Simulation summary

Task: estimate the vdW-DF result for hcp Zn in P63/mmc (+2.25% biaxial strain in the (11-20) plane) (remark: doubtful).
Answer: energy relative to the unstrained cell 9.559 meV/atom

Q: What does MACE-MPA-0 (machine-learned potential) give for Cu2CoSnSe4 in Fmm2 (-3% uniaxial strain along [001])?
A: The energy relative to the unstrained cell is 1.726 meV/atom and the uniaxial stress, positive in tension is -0.743 GPa.

Q: What does GGA-PBE give for GaSb-I (-0.8% [001] uniaxial strain)?
A: The energy relative to the unstrained cell is 0.295 meV/atom and the uniaxial stress, positive in tension is -0.406 GPa.

Q: What does GGA-PBE give for CuZn in R-3m (+2.25% biaxial strain in the (0001) plane, other dimensions held) (remark: doubtful)?
A: The energy relative to the unstrained cell is 10.37 meV/atom.

Q: What does EAM (force field) give for FeCoPtNi in Pmmm (-1.2% (010) biaxial strain)?
A: The energy relative to the unstrained cell is 1.449 meV/atom and the mean in-plane stress, positive in tension is -1.716 GPa.

Task: estimate the GGA-PBE result for Sc2InGaN4 in I4/mmm (+1.5% (001) biaxial strain).
Answer: energy relative to the unstrained cell 4.624 meV/atom and mean in-plane stress, positive in tension 4.354 GPa

Q: What does GGA-PBEsol give for Sn3N4 in P31c (-1.2% [1-100] uniaxial strain)?
A: The energy relative to the unstrained cell is 0.901 meV/atom and the uniaxial stress, positive in tension is -1.372 GPa.

Task: estimate the SevenNet-l3i5 (machine-learned potential) result for SnSi3O8 in Immm ((001) plane strained biaxially by -3%, remaining dimensions unchanged).
Answer: energy relative to the unstrained cell 41.27 meV/atom and mean in-plane stress, positive in tension -25.71 GPa

Task: estimate the MS2 result for alpha-quartz SiO2 in P3121 (-1% biaxial strain in the (0001) plane).
Answer: energy relative to the unstrained cell 1.101 meV/atom and mean in-plane stress, positive in tension -0.886 GPa

Task: estimate the GGA-PBE result for TiSiC2 in P63mc (+3% uniaxial strain along [0001], other dimensions held).
Answer: energy relative to the unstrained cell 10.97 meV/atom and uniaxial stress, positive in tension 9.937 GPa

Task: estimate the RPBE result for rock-salt AgCl (+1.5% (110) biaxial strain).
Answer: energy relative to the unstrained cell 1.375 meV/atom and mean in-plane stress, positive in tension 0.423 GPa

Q: What does SevenNet-l3i5 (machine-learned potential) give for Cu3In2AlO6 in P-3m1 (+0.5% (10-10) biaxial strain)?
A: The energy relative to the unstrained cell is 0.551 meV/atom and the mean in-plane stress, positive in tension is 1.373 GPa.

Q: What does SevenNet-0 (machine-learned potential) give for ZrSnGe4Si2O16 in Cm (-2.4% [001] uniaxial strain, lateral dimensions fixed)?
A: The energy relative to the unstrained cell is 7.536 meV/atom and the uniaxial stress, positive in tension is -10.26 GPa.

Q: What does PBE+D3 give for BiSbTe3 in P2/m (+2% [010] uniaxial strain) (remark: doubtful)?
A: The energy relative to the unstrained cell is 2.185 meV/atom.

Q: What does PBE+D3(BJ) give for w-BN in P63mc (+1.5% uniaxial strain along [0001], other dimensions held)?
A: The energy relative to the unstrained cell is 4.024 meV/atom and the uniaxial stress, positive in tension is 14.88 GPa.

Task: estimate the r²SCAN result for Hg4SeTe3 in P-43m (-3.6% [111] uniaxial strain).
Answer: energy relative to the unstrained cell 5.869 meV/atom and uniaxial stress, positive in tension -1.572 GPa

Q: What does MACE-MPA-0+D3(BJ) (machine-learned potential) give for Al4Se3S in P3m1 ((0001) plane strained biaxially by +3%, remaining dimensions unchanged)?
A: The energy relative to the unstrained cell is 14.61 meV/atom and the mean in-plane stress, positive in tension is 2.897 GPa.

Task: estimate the r²SCAN+rVV10 result for Ge4Se3Te in Pm (-3.6% (001) biaxial strain).
Answer: energy relative to the unstrained cell 20.95 meV/atom and mean in-plane stress, positive in tension -3.954 GPa

Task: estimate the Stillinger-Weber (force field) result for sphalerite ZnTe ((001) plane strained biaxially by +3.6%, remaining dimensions unchanged).
Answer: energy relative to the unstrained cell 26.27 meV/atom and mean in-plane stress, positive in tension 3.998 GPa

Q: What does rigid-ion Morse (force field) give for Zn2SnGeO6 in R3 (+0.8% (10-10) biaxial strain)?
A: The energy relative to the unstrained cell is 1.592 meV/atom and the mean in-plane stress, positive in tension is 3.097 GPa.

Task: estimate the PET-OMat-S (machine-learned potential) result for In2GaAlAs4 in Pmm2 (+0.5% (100) biaxial strain).
Answer: energy relative to the unstrained cell 0.467 meV/atom and mean in-plane stress, positive in tension 0.562 GPa

Q: What does PET-OMAD-S+D3(BJ) (machine-learned potential) give for HfSnGe4Si2O16 in C2/m (applied [001]–[010] shear of +3%)?
A: The energy relative to the unstrained cell is 3.504 meV/atom and the shear stress is 3.864 GPa.

Task: estimate the PET-OMat-S (machine-learned potential) result for KLaTi2O6 in P4/mmm (-1.5% (100) biaxial strain).
Answer: energy relative to the unstrained cell 6.290 meV/atom and mean in-plane stress, positive in tension -5.668 GPa

Task: estimate the PET-OMat-S+D3(BJ) (machine-learned potential) result for K2PtC2 in P-3m1 (-1% (0001) biaxial strain).
Answer: energy relative to the unstrained cell 0.966 meV/atom and mean in-plane stress, positive in tension -0.678 GPa

Task: estimate the PET-MAD-S 1.6 (machine-learned potential) result for ZrNbRu2Si2 in Pm (-1% [100] uniaxial strain).
Answer: energy relative to the unstrained cell 1.175 meV/atom and uniaxial stress, positive in tension -2.462 GPa

Task: estimate the PET-OMat-S (machine-learned potential) result for Li2ZrMoO6 in R3 (applied [11-20]–[0001] shear of +3%).
Answer: energy relative to the unstrained cell 1.694 meV/atom and shear stress 1.723 GPa

Q: What does PET-MAD-S 1.6 (machine-learned potential) give for a nanosheet of MoO3 (biaxial in-plane strain ε = +2%)?
A: The energy relative to the unstrained cell is 6.123 meV/atom and the mean in-plane stress, positive in tension is 2.552 N/m.

Q: What does PET-MAD-S 1.6+D3(BJ) (machine-learned potential) give for K2TaNbO6 in P4mm (+1.6% biaxial strain in the (001) plane)?
A: The energy relative to the unstrained cell is 7.033 meV/atom and the mean in-plane stress, positive in tension is 5.394 GPa.

Q: What does SCAN give for ZnHgSSe in Pmm2 (-1.5% biaxial strain in the (001) plane)?
A: The energy relative to the unstrained cell is 1.831 meV/atom and the mean in-plane stress, positive in tension is -0.749 GPa.

Task: estimate the GGA-PBEsol result for Cd2HgS3 in I-4m2 ((001) plane strained biaxially by +2%, remaining dimensions unchanged).
Answer: energy relative to the unstrained cell 7.098 meV/atom and mean in-plane stress, positive in tension 2.380 GPa

Task: estimate the PET-OMat-S (machine-learned potential) result for SnSi3Ge4 in Pmm2 ((001) plane strained biaxially by -4.5%, remaining dimensions unchanged).
Answer: energy relative to the unstrained cell 49.22 meV/atom and mean in-plane stress, positive in tension -8.179 GPa

Q: What does SevenNet-0+D3(BJ) (machine-learned potential) give for gamma-Li3AsO4 (-0.75% (001) biaxial strain)?
A: The energy relative to the unstrained cell is 0.491 meV/atom and the mean in-plane stress, positive in tension is -0.978 GPa.